DFT results

With r2SCAN+rVV10, we obtain for the etch step *MoF2 + *F → MoF3(g) (the Mo is an adatom, and takes F from the terrace) on Mo(110) with 0.9 F/nm² on the terrace (periodic surface cell, 1.12 nm² in area) (remark: the open-shell product is less sure) a zero-point energy correction to the reaction energy, products separated of -0.04 eV.
Calculations on the etch step (*Si)SiCl3 + Cl2(g) → *SiCl + SiCl4(g) (Cl2 breaking the last Si-Si back bond; once the site has reacted with 2 HCl) on H-terminated Si(100)-(2×1), one H per dimer atom (periodic surface cell, 1.18 nm² in area) with r2SCAN+rVV10 (remark: a ligand bridges two atoms, which the equation doesn't show; other bonds change too) yield a zero-point correction to ΔEr, non-interacting reactants to non-interacting products of 0.01 eV.
With r2SCAN+rVV10, we obtain for the reaction ZnEt2 → ZnEt* + Et* (dissociative adsorption) on bare Ru(0001) (1.01 nm² cell) a ZPE contribution to the overall reaction energy, from the separated reactants to the product of -0.04 eV.
With r2SCAN+rVV10, we obtain for the reaction GaCl3(g) → GaCl2* + Cl* (dissociative adsorption; GaCl2 goes to the Ga atom and Cl to the As atom) at a threefold atom at the trench's edge and the dimer atom that it bears (bare Ga and bare As) on clean GaAs(001)-β2(2×4) (slab model with a 2.55 nm² lateral cell) (remark: one fragment hasn't reached its own site; other bonds change too) a ZPE contribution to the overall reaction energy, from the separated reactants to the product of 0.00 eV.
Calculations on the reaction Al-N + NH3 → Al-NH2 + H-N of one molecule with one Al-N bond in amorphous AlN (at one 2.06 Å bond picked as typical, with the attacked Al bonded to 4 N, and the leaving N to 5 Al at angles of 90°, 96°, 110° and 154° to the bond) with r2SCAN+rVV10 (remark: a learned potential made the glass; other bonds change too; the molecule falls apart with no barrier; includes a lasting rearrangement of the glass) yield a ZPE-corrected minus uncorrected reaction energy (both measured from the free gas and the empty glass) of 0.24 eV.
Calculations on the reaction GeH3* → GeH* + H2(g) (elimination from an adsorbed fragment; the group's H leaves with one of its own H atoms) at two bonded surface atoms (Ge-GeH3 and Ge-H) on Ge(110) with H termination away from the reaction site (slab model with a 1.36 nm² lateral cell) with r2SCAN+rVV10 (remark: the surface rearranged as it relaxed) yield a zero-point vibrational energy (ZPVE) correction to the reaction energy for forming the separated products of -0.17 eV.
Calculations on the etch step (*Ge)2(*SiF)GeF → the surface without it + GeF2(g) (GeF2 leaving, with its neighbour's F) on Si0.5Ge0.5(100)(2×1) with one F per dimer atom (periodic surface cell, 1.22 nm² in area) with r2SCAN+rVV10 (remark: for the first to leave a perfect terrace; one random arrangement of the alloy) yield a zero-point energy correction to the reaction energy, products separated of -0.12 eV.
Calculations on the reaction Al-O + HBr → Al-Br + H-O of one molecule with one Al-O bond in glassy Al2O3 (one bond chosen for a low-lying TS, d(Al–O) = 1.88 Å, ∠Al–O–Al = 94° and 131° from this bond, 5 O on the attacked Al, 3 Al on the leaving O) with r2SCAN+rVV10 (remark: a learned potential made the glass; other bonds change too; the molecule falls apart with no barrier; the attacked bond doesn't fully break) yield a ZPE-corrected minus uncorrected reaction energy (both measured from the free gas and the empty glass) of 0.16 eV.
Calculations on the reaction Y-O + HF → Y-F + H-O of one molecule with one Y-O bond in glassy Y2O3 (one typical reaction site, bond length 2.25 Å, first shell of the attacked Y: 6 O, of the leaving O: 4 Y at 97°, 100° and 149° to the bond) with r2SCAN+rVV10 (remark: a learned potential made the glass; other bonds change too; the molecule falls apart with no barrier; the attacked bond doesn't fully break) yield a ZPE-corrected minus uncorrected reaction energy (both measured from the free gas and the empty glass) of 0.11 eV.
Calculations on the etch step *HfF5 + *O + HF(g) + HF(g) → *HfF5-F + *O-H + HF(g) (HF splitting its H-F bond over HfF5 and O, with a second HF as the proton's relay) on fluorinated monoclinic HfO2(-111), with 18.3 F per nm² (1.31 nm² cell) with r2SCAN+rVV10 (remark: other bonds change too; the product isn't quite the equation's; the surface is metastable, as it has a lower form) yield a zero-point correction to ΔEr, non-interacting reactants to non-interacting products of 0.12 eV.
With r2SCAN+rVV10, we obtain for the reaction B-O + H2 → B-H + H-O of one molecule with one B-O bond in BPSG dielectric containing three boron and two phosphorus atoms per 14 silicon atoms (represented by Si28B6P4O75) (single site picked for low TS energy, d(B–O) = 1.35 Å, attacked B coordination 3 O, leaving O coordination 1 B + 1 Si, ∠B–O–Si = 134°) (remark: the glass is a bond-switching model; the attacked bond doesn't fully break) a ZPE-corrected minus uncorrected reaction energy (both measured from the free gas and the empty glass) of 0.23 eV.
Calculations on the etch step (*N)3Si(NH2) + HF(g) + HF(g) → (*N)2SiF(NH2) + *NH + HF(g) (HF breaking the Si-N back bond, with a second HF as the proton's relay) on amorphous Si3N4 with 4.3 NH2 and 4.3 NH per nm² (four-coordinate silicon site, initial bond distances to nitrogen 1.73, 1.73, 1.79 and 1.79 Å, 1.16 nm² cell) with r2SCAN+rVV10 (remark: its edge-sharing tetrahedra may be unusually reactive; one patch of a glass that a learned potential made; one site of one small amorphous model; the surface is metastable, as it has a lower form) yield a zero-point correction to ΔEr, non-interacting reactants to non-interacting products of 0.13 eV.
With r2SCAN+rVV10, we obtain for the reaction La-O + H2O → La-OH + H-O of one molecule with one La-O bond in glassy LaAlO3 (single site chosen for a low-energy TS and product: bond length 2.22 Å, La under attack bound to 6 O, departing O bound to 3 La with angles of 118° and 127° to that bond) (remark: a learned potential made the glass; other bonds change too; the molecule falls apart with no barrier; the attacked bond doesn't fully break) a ZPE-corrected minus uncorrected reaction energy (both measured from the free gas and the empty glass) of 0.11 eV.
With r2SCAN+rVV10, we obtain for the reaction La-O + HF → La-F + H-O of one molecule with one La-O bond in amorphous La2Si2O7 (at one 2.38 Å bond picked for a low transition state, with the attacked La bonded to 6 O, and the leaving O to 1 Si and 2 La at angles of 105° and 138° to the bond) (remark: a learned potential made the glass; other bonds change too; the molecule falls apart with no barrier; the attacked bond doesn't fully break) a ZPE-corrected minus uncorrected reaction energy (both measured from the free gas and the empty glass) of 0.08 eV.
With r2SCAN+rVV10, we obtain for the reaction O-H* + O-Hf(NMe2)3* → (O)2Hf(NMe2)2* + HNMe2 (later ligand exchange; following O-H* + Hf(NMe2)4 → O-Hf(NMe2)3* + HNMe2; the grafted Hf is bonded to one O and one OH of the surface) on amorphous InGaZnO4 with 6.9 OH per nm² (1.16 nm² cell) (remark: may be largely strain; one patch of a glass that a learned potential made; other bonds change too) a zero-point vibrational energy (ZPVE) correction to the reaction energy for forming the separated products of -0.03 eV.
Calculations on the etch step HBr(g) → Br (on 1 Ni) + H (on 1 O) (HBr splitting its H-Br bond, starting over Ni and O) on clean NiO(100) slab (periodic surface cell, 1.38 nm² in area) with r2SCAN+rVV10 (remark: no Hubbard U) yield a ZPE(product) − ZPE(separated reactants) of 0.14 eV.
With r2SCAN+rVV10, we obtain for the reaction Mg-O + HF → Mg-F + H-O of one molecule with one Mg-O bond in amorphous MgSiO3 (at one 2.03 Å bond picked for a low transition state, with the attacked Mg bonded to 5 O, and the leaving O to 1 Si and 2 Mg at angles of 132° and 134° to the bond) (remark: a learned potential made the glass; other bonds change too; the molecule falls apart with no barrier; the attacked bond doesn't fully break) a ZPE-corrected minus uncorrected reaction energy (both measured from the free gas and the empty glass) of 0.12 eV.
With r2SCAN+rVV10, we obtain for the etch step XeF2(g) → F (on 2 Cu) + XeF (on 2 Cu) (XeF2 breaking its Xe-F bond) on bare Cu(100) (1.01 nm² cell) a ZPE(product) − ZPE(separated reactants) of -0.01 eV.
Calculations on the etch step *Ga + *NH2 + HBr(g) → *Ga-Br + NH3(g) (HBr turning NH2 into NH3) on NH2/H-terminated GaN(10-10) (one NH2 per surface Ga, one H per surface N) (simulation box with 0.99 nm² in-plane area) with r2SCAN+rVV10 yield a ZPVE term in ΔEr (sep. reactants → sep. products) of 0.08 eV.
Calculations on the reaction Ga(CH3)3(g) → Ga(CH3)2* + CH3* (dissociative adsorption; Ga(CH3)2 goes to the As atom and CH3 to the Al atom) at two bonded surface atoms (bare Al and bare As) on clean AlAs (110) (slab model with a 1.36 nm² lateral cell) with r2SCAN+rVV10 yield a ZPE contribution to the overall reaction energy, from the separated reactants to the product of 0.04 eV.
With r2SCAN+rVV10, we obtain for the reaction CH3* + H* → CH4(g) (recombinative desorption) at an atom of a step's edge and the lower terrace's nearest (C-CH3 and Si-H) on otherwise H-covered 4H-SiC(0001) with bilayer steps (2.62 nm² cell) (remark: a state with two lone dangling bonds may have a lower, spin-polarized form) a zero-point vibrational energy (ZPVE) correction to the reaction energy for forming the separated products of -0.11 eV.
Calculations on the reaction H(g) + H* → H2(g) (abstraction by a radical) at a surface P atom on H-covered GaP(001), 2×2 reconstructed (every dimer bearing a single H, lateral cell area of 1.18 nm²) with r2SCAN+rVV10 yield a change in the reaction energy on including ZPE, for separated reactants going to separated products of 0.04 eV.
Calculations on the reaction Al-O + H2O → Al-OH + H-O of one molecule with one Al-O bond in glassy HfAl2O5 (one typical reaction site, bond length 1.96 Å, first shell of the attacked Al: 6 O, of the leaving O: 4 Al at 92°, 102° and 166° to the bond) with r2SCAN+rVV10 (remark: a learned potential made the glass; other bonds change too; the molecule falls apart with no barrier) yield a ZPE-corrected minus uncorrected reaction energy (both measured from the free gas and the empty glass) of 0.17 eV.
With r2SCAN+rVV10, we obtain for the etch step XeF2(g) → F (on 1 W) + XeF (on 3 W) (XeF2 breaking its Xe-F bond) on bare W(110) (1.13 nm² cell) a ZPE(product) − ZPE(separated reactants) of 0.00 eV.